Compound	Symmetry	System	Theory	Remark	Result
O6RbW2	Fd-3m	-	PBE	-	density 6.462 g/cm³; mean distance to the nearest neighbour 2.093 Å; lattice constant a 10.41 Å; mean distance from Rb to its 6 nearest neighbours 3.275 Å
In4Ga3As7	Cm	neutral In vacancy (site 2 of 4), 42-atom cell	PBEsol	doubtful: the moment doesn't fit the electron count, so bands are partly filled on this k-mesh	net spin moment of the cell 0.882 μB; largest spin moment on one atom 0.087 μB